{"formula": "bare rutile SnO2(110)", "case": "ordered monolayer of the thiol C18H38S (R-SH → RS* + H*, R = octadecyl, H* on a surface anion)", "xc": "r2SCAN+rVV10 on rev-vdW-DF2 geometries", "remark": "not checked against measurements; sensitive to the slab's thickness; a small difference, which magnifies errors; at one density or more, the slab's gap closes, so charge may pass between its sides", "reaction energy per additional molecule as coverage goes from 3.11 to 4.66 nm⁻² (negative if favourable) [eV]": -1.6}
{"formula": "amorphous HfO2 surface bearing 6.7 OH groups per nm²", "case": "inhibitor layer of butanethiol (bound by BuSH + OH* → C4H9S* + H2O), 1.19 nm² cell", "xc": "optB88-vdW//r2SCAN+rVV10", "remark": "r2SCAN+rVV10 missed its lab check on layers' densities and losses; one patch of a glass that a learned potential made", "stepwise reaction energy per added molecule for a coverage increase from 0 to 0.8 molecules/nm² [eV]": -0.24, "stepwise reaction energy per added molecule for a coverage increase from 0.8 to 1.7 molecules/nm² [eV]": -0.22, "stepwise reaction energy per added molecule for a coverage increase from 1.7 to 2.5 molecules/nm² [eV]": -0.26, "stepwise reaction energy per added molecule for a coverage increase from 2.5 to 3.3 molecules/nm² [eV]": -0.23, "stepwise reaction energy per added molecule for a coverage increase from 3.3 to 4.2 molecules/nm² [eV]": 0.44}
{"formula": "amorphous Al2O3 surface bearing 7.2 OH groups per nm²", "case": "inhibitor layer of (diethylamino)trimethylsilane (bound by SiMe3(NEt2) + H* → SiC3H9* + C4H11N), 1.11 nm² cell", "xc": "rev-vdW-DF2//r2SCAN+rVV10", "remark": "r2SCAN+rVV10 missed its lab check on layers' densities and losses; one patch of a glass that a learned potential made; the slab has a lower form; this layer may not form", "stepwise reaction energy per added molecule for a coverage increase from 0 to 0.9 molecules/nm² [eV]": -1.04, "stepwise reaction energy per added molecule for a coverage increase from 0.9 to 1.8 molecules/nm² [eV]": -1.05, "stepwise reaction energy per added molecule for a coverage increase from 1.8 to 2.7 molecules/nm² [eV]": -0.89, "stepwise reaction energy per added molecule for a coverage increase from 2.7 to 3.6 molecules/nm² [eV]": -0.20}
{"formula": "(0001) face of α-quartz (SiO2) carrying 9.7 geminal silanol groups per square nanometre", "case": "ordered monolayer of the aminosilane C10H17NSi (O-H* + R-SiMe2(NMe2) → O-SiMe2R* + HNMe2, R = phenyl)", "xc": "r2SCAN+rVV10 on rev-vdW-DF2 geometries", "remark": "not checked against measurements; a small difference, which magnifies errors", "reaction energy per additional molecule as coverage goes from 1.95 to 2.44 nm⁻² (negative if favourable) [eV]": -0.5}
{"formula": "clean Ru(0001)", "case": "inhibitor layer of acetic acid (bound by AcOH → C2H3O2* + ½ H2), 1.57 nm² cell", "xc": "RPBE//r2SCAN+rVV10", "remark": "r2SCAN+rVV10 missed its lab check on layers' densities and losses", "stepwise reaction energy per added molecule for a coverage increase from 0 to 0.6 molecules/nm² [eV]": -0.57, "stepwise reaction energy per added molecule for a coverage increase from 0.6 to 1.3 molecules/nm² [eV]": -0.46, "stepwise reaction energy per added molecule for a coverage increase from 1.3 to 2.5 molecules/nm² [eV]": -0.43, "stepwise reaction energy per added molecule for a coverage increase from 2.5 to 3.2 molecules/nm² [eV]": -0.38, "stepwise reaction energy per added molecule for a coverage increase from 3.2 to 4.4 molecules/nm² [eV]": -0.21, "stepwise reaction energy per added molecule for a coverage increase from 4.4 to 5.1 molecules/nm² [eV]": -0.35}
{"formula": "clean Mo(110)", "case": "inhibitor layer of thiophene (bound by thiophene → C4H4S*), 1.54 nm² cell", "xc": "rev-vdW-DF2//r2SCAN+rVV10", "remark": "r2SCAN+rVV10 missed its lab check on layers' densities and losses", "stepwise reaction energy per added molecule for a coverage increase from 0 to 0.7 molecules/nm² [eV]": -4.17, "stepwise reaction energy per added molecule for a coverage increase from 0.7 to 1.3 molecules/nm² [eV]": -4.15, "stepwise reaction energy per added molecule for a coverage increase from 1.3 to 2 molecules/nm² [eV]": -4.05}
{"formula": "wz-CoO(0001) with 5.7 bridging OH nm⁻², as a model of the native oxide on cobalt", "case": "inhibitor layer of acetic acid (bound by AcOH + OH* → C2H3O2* + H2O), 1.40 nm² cell", "xc": "r2SCAN+rVV10", "remark": "this method missed its lab check on layers' densities and losses", "stepwise reaction energy per added molecule for a coverage increase from 0 to 0.7 molecules/nm² [eV]": -0.93, "stepwise reaction energy per added molecule for a coverage increase from 0.7 to 1.4 molecules/nm² [eV]": -0.95, "stepwise reaction energy per added molecule for a coverage increase from 1.4 to 2.1 molecules/nm² [eV]": -0.93, "stepwise reaction energy per added molecule for a coverage increase from 2.1 to 2.8 molecules/nm² [eV]": -1.00, "stepwise reaction energy per added molecule for a coverage increase from 2.8 to 3.6 molecules/nm² [eV]": -0.97, "stepwise reaction energy per added molecule for a coverage increase from 3.6 to 4.3 molecules/nm² [eV]": -1.00}
{"formula": "H-capped Si(111) (every first-layer Si bearing a single H)", "case": "ordered monolayer of the alkyne C14H26 (Si-H* + R-C≡CH → Si-CH=CHR*, R = dodecyl)", "xc": "BEEF-vdW on rev-vdW-DF2 geometries", "remark": "not checked against measurements; a small difference, which magnifies errors", "reaction energy per additional molecule as coverage goes from 3.13 to 3.91 nm⁻² (negative if favourable) [eV]": -2.9, "reaction energy per additional molecule as coverage goes from 3.91 to 5.21 nm⁻² (negative if favourable) [eV]": 2.2}
{"formula": "clean Cu(111)", "case": "inhibitor layer of benzenethiol (bound by PhSH → C6H5S* + ½ H2), 1.48 nm² cell", "xc": "optB88-vdW//r2SCAN+rVV10", "remark": "r2SCAN+rVV10 missed its lab check on layers' densities and losses", "stepwise reaction energy per added molecule for a coverage increase from 0 to 0.7 molecules/nm² [eV]": -1.44, "stepwise reaction energy per added molecule for a coverage increase from 0.7 to 1.3 molecules/nm² [eV]": -1.45, "stepwise reaction energy per added molecule for a coverage increase from 1.3 to 2 molecules/nm² [eV]": -1.60, "stepwise reaction energy per added molecule for a coverage increase from 2 to 2.7 molecules/nm² [eV]": -1.64, "stepwise reaction energy per added molecule for a coverage increase from 2.7 to 3.4 molecules/nm² [eV]": -0.99, "stepwise reaction energy per added molecule for a coverage increase from 3.4 to 4 molecules/nm² [eV]": -1.25}
{"formula": "clean Ir(111)", "case": "ordered monolayer of the phosphonic acid C8H19O3P (R-PO(OH)2 → RPO3H* + ½ H2, R = octyl)", "xc": "BEEF-vdW on rev-vdW-DF2 geometries", "remark": "not checked against measurements; a thicker slab probably binds a little more strongly; a small difference, which magnifies errors", "reaction energy per additional molecule as coverage goes from 3.93 to 4.49 nm⁻² (negative if favourable) [eV]": -1.7, "reaction energy per additional molecule as coverage goes from 4.49 to 5.24 nm⁻² (negative if favourable) [eV]": 0.0}
{"formula": "clean W(110)", "case": "ordered monolayer of the phosphonic acid C12H11O3P (R-PO(OH)2 → RPO3H* + ½ H2, R = biphenyl-4-yl)", "xc": "optB88-vdW on rev-vdW-DF2 geometries", "remark": "not checked against measurements; a small difference, which magnifies errors", "reaction energy per additional molecule as coverage goes from 3.54 to 4.04 nm⁻² (negative if favourable) [eV]": -3.5, "reaction energy per additional molecule as coverage goes from 4.04 to 4.72 nm⁻² (negative if favourable) [eV]": -5.6}
{"formula": "clean monoclinic WO3(001)", "case": "ordered monolayer of the alcohol C12H26O (R-OH → RO* + H*, R = dodecyl, H* on a surface anion)", "xc": "optB88-vdW on rev-vdW-DF2 geometries", "remark": "not checked against measurements; a small difference, which magnifies errors; at one density or more, protons moved, so the layer isn't quite the equation's product", "reaction energy per additional molecule as coverage goes from 1.84 to 3.69 nm⁻² (negative if favourable) [eV]": -2.9}
{"formula": "clean Cu2O(111) surface", "case": "ordered monolayer of the carboxylic acid C19H38O2 (R-COOH → RCOO* + H*, R = octadecyl, H* on a surface anion)", "xc": "r2SCAN+rVV10 on rev-vdW-DF2 geometries", "remark": "not checked against measurements; a non-stoichiometric surface may be more stable; a small difference, which magnifies errors; at one density or more, not every molecule is bonded to the surface; at one density or more, protons moved, so the layer isn't quite the equation's product; at one density or more, includes a rearrangement of the surface", "reaction energy per additional molecule as coverage goes from 3.23 to 4.84 nm⁻² (negative if favourable) [eV]": -2.8}
{"formula": "clean TiN(100)", "case": "inhibitor layer of butanal (bound by butanal → C4H7O* + ½ H2), 1.78 nm² cell", "xc": "optB88-vdW//r2SCAN+rVV10", "remark": "r2SCAN+rVV10 missed its lab check on layers' densities and losses", "stepwise reaction energy per added molecule for a coverage increase from 0 to 0.6 molecules/nm² [eV]": -1.39, "stepwise reaction energy per added molecule for a coverage increase from 0.6 to 1.1 molecules/nm² [eV]": -1.50, "stepwise reaction energy per added molecule for a coverage increase from 1.1 to 2.2 molecules/nm² [eV]": -1.57, "stepwise reaction energy per added molecule for a coverage increase from 2.2 to 2.8 molecules/nm² [eV]": -1.56, "stepwise reaction energy per added molecule for a coverage increase from 2.8 to 3.9 molecules/nm² [eV]": -1.40, "stepwise reaction energy per added molecule for a coverage increase from 3.9 to 4.5 molecules/nm² [eV]": -1.07}
{"formula": "a-Si3N4 surface bearing 4.3 NH2 groups and 4.3 NH groups per nm²", "case": "inhibitor layer of benzenethiol (bound by PhSH + NH2* → C6H5S* + NH3), 1.16 nm² cell", "xc": "ωB97M-V//r2SCAN+rVV10", "remark": "r2SCAN+rVV10 missed its lab check on layers' densities and losses; one patch of a glass that a learned potential made; the slab has a lower form; this layer may not form", "stepwise reaction energy per added molecule for a coverage increase from 0 to 0.9 molecules/nm² [eV]": -0.49, "stepwise reaction energy per added molecule for a coverage increase from 0.9 to 1.7 molecules/nm² [eV]": -0.47, "stepwise reaction energy per added molecule for a coverage increase from 1.7 to 2.6 molecules/nm² [eV]": -0.39, "stepwise reaction energy per added molecule for a coverage increase from 2.6 to 3.4 molecules/nm² [eV]": 0.02, "stepwise reaction energy per added molecule for a coverage increase from 3.4 to 4.3 molecules/nm² [eV]": 0.85}
{"formula": "hydroxylated m-ZrO2(-111) surface (4.5 bridging OH/nm²)", "case": "inhibitor layer of pyridine (bound by pyridine → pyridine*), 1.33 nm² cell", "xc": "optB88-vdW//r2SCAN+rVV10", "remark": "r2SCAN+rVV10 missed its lab check on layers' densities and losses; this layer may not form", "stepwise reaction energy per added molecule for a coverage increase from 0 to 0.8 molecules/nm² [eV]": -1.19, "stepwise reaction energy per added molecule for a coverage increase from 0.8 to 1.5 molecules/nm² [eV]": -1.28, "stepwise reaction energy per added molecule for a coverage increase from 1.5 to 2.3 molecules/nm² [eV]": -1.25, "stepwise reaction energy per added molecule for a coverage increase from 2.3 to 3 molecules/nm² [eV]": -1.32, "stepwise reaction energy per added molecule for a coverage increase from 3 to 3.8 molecules/nm² [eV]": -1.13, "stepwise reaction energy per added molecule for a coverage increase from 3.8 to 4.5 molecules/nm² [eV]": -0.72}